Simulation summary

Within EAM (force field), TiAu9 (C2/m) is found to have a K0 of 157 GPa.